{"compound": "(010)-oriented ordered GaP0.8As0.2 surface", "space_group": "No. 8", "system": "t_film = 3.9 Å", "method": "HSE06@PBE", "valence band maximum below the vacuum level [eV]": 5.9}
{"compound": "(100)-oriented SiGeN2O surface", "space_group": "No. 4", "system": "t_film = 14.3 Å", "method": "HSE06@PBE", "valence band maximum below the vacuum level [eV]": 7.7}